Calculated properties

We ran HSE06 on Cd1 Hg1 Te2(11-20) surface in P3m1 (thickness t = 9.2 Å) and found that its specific surface energy is 0.1 J/m2.